First-principles data

alpha-cristobalite SiO2 (101) surface carrying 4.9 × 10¹⁴ single silanols/cm², band of the O-H stretch of weakly hydrogen-bonded OH bonded to Si (the higher in wavenumber of 2 such; one mode per cell) at the reacting site before the step O-HfI3* + H2S → O-HfI2(SH)* + HI (earlier: HfI4 binds at O-H and loses I as HI), 1.6 nm² cell
functional: DFT (PBEsol)
remark: such values missed their lab check in r2SCAN+rVV10
vibrational frequency in the harmonic approximation: 3620 cm^-1